CuZnGaF₆ [P3̄1c]; DFT (r2SCAN); occupation n_4p per Ga atom: 0.6; barycentre of the filled part of the Ga 4p band referenced to the Fermi energy: -8.54 eV; occupation n_2p per F atom: 5.6; barycentre of the filled part of the F 2p band referenced to the Fermi energy: -7.24 eV